Simulation summary

compound	system	theory	remark	mean energy of the Sn p level in the conduction band relative to the VBM [eV]	bottom of the Sn p level in the conduction band (above the valence band edge) [eV]	upper edge of the Sn p states within the conduction band, referred to the VBM [eV]	occupation of the Sn p level in the conduction band [%]	share on Sn of the Sn p level in the conduction band [%]
MgZnO2 (Pmc21) with Sn on 12.5% of the Mg sites (2.6×10²¹ cm⁻³)	ordered alloy, periodic array of neutral dopants, at the undoped r2SCAN lattice, no spin-orbit coupling	HSE06 on r²SCAN geometries	not checked against measurements; the host is distorted throughout the cell	6.22	6.03	6.44	0.0	32